DFT results

Compound	Symmetry	System	Theory	Result
orthorhombic Ba2PdO3	Immm, orthorhombic	-	r2SCAN meta-GGA	shear elastic modulus 47 GPa; Young's modulus 122 GPa
monoclinic In8Ge6BPO28	Cm, monoclinic	-	r2SCAN, harmonic	r2SCAN wavenumber of the lowest Γ-point optical phonon (negative when imaginary) 36 1/cm; frequency of the top phonon branch at Γ at the r2SCAN level, ignoring LO-TO splitting 1176 1/cm; min. cell-doubling phonon freq. (r2SCAN, imaginary as negative) 42 1/cm; wavenumber of the largest imaginary mode at the r²SCAN level (written as negative, 0 if absent) 0 1/cm; max. phonon freq. (r2SCAN) 1189 1/cm; mean vibrational frequency from the r²SCAN functional 407 1/cm
monoclinic NaCu3Zr2O6	C2/m, monoclinic	-	r2SCAN meta-GGA	V/N 13.8 Å^3/atom
rock-salt TiN	Fm-3m	dilute Cu solute	DFT-LDA	solution energy of Cu relative to its pure element 1.81 eV; E_sol(Cu) at the solubility limit 1.81 eV; Cu solute misfit volume ΔV 0.3 Å³; enthalpy of solution at saturation relative to that from the pure element 0.00 eV